First-principles data

compound	space group	method	remark	enthalpy of mixing ΔH$_{mix}$ from the I41/amd end members YVO$_4$ and LaVO$_4$ [meV/atom]
tetragonal LaYV$_2$O$_8$	#119	HSE	doubtful: it includes the strain energy of another functional's geometry	17.25